formula, case, method, remark, "log10 θeq of the intact molecule at 250 °C, neglecting reactions"
"chlorinated monoclinic HfO2(-111), with 2.3 terminal Cl and 6.9 bridging Cl per nm²", "tetrakis(tert-butoxo)hafnium adsorbed, 1.31 nm² cell, gas at 10 Pa", transition-state theory on rev-vdW-DF2//r2SCAN+rVV10, not checked against measurements; includes the strain of a crowded layer, -7.7